* NaCs2SbCl6 double perovskite: r2SCAN+rVV10 magnetic moment 0.00 μB/atom
* NiTeO3 (space group Pnma): r2SCANh magnetic moment 0.00 μB/atom
* RuNb2B2 (space group P4/mnc): DFT-PBEsol magnetic moment 0.00 μB/atom
* Ga2Au3Ca2 (space group Cmcm): DFT-r2SCAN magnetic moment 0.00 μB/atom
* Ti4GaAlN2 (space group P-6m2): DFT-r2SCAN magnetic moment 0.00 μB/atom
* WSr3N3 (space group P63/m): DFT-r2SCAN magnetic moment 0.00 μB/atom
* Ga2Sr3O6 (space group I4/mmm): HSEsol magnetic moment 0.00 μB/atom
* TlGa(SO4)2 (space group P321): r2SCAN+U magnetic moment 0.00 μB/atom
* NiCo6Ti (space group Fm-3m): DFT-r2SCAN magnetic moment 1.20 μB/atom
* LaRh3Ge2 (space group P63/mmc): DFT-r2SCAN magnetic moment 0.00 μB/atom
* NiSm2As2 (space group P63/mmc): DFT-r2SCAN (remark: 4f moments left out) magnetic moment 0.00 μB/atom
* 18R-SnSe2 (space group R-3m): r2SCAN+rVV10 magnetic moment 0.00 μB/atom
* Ga2Ge2O7 (space group C2/c): r2SCAN+rVV10 magnetic moment 0.00 μB/atom
* In2CaN2 (space group R-3m): DFT-r2SCAN magnetic moment 0.00 μB/atom
* Y8Ge5Se (space group I-4): DFT-r2SCAN magnetic moment 0.14 μB/atom
* HgBeTe2 (space group I-42d): DFT-HSE06 magnetic moment 0.00 μB/atom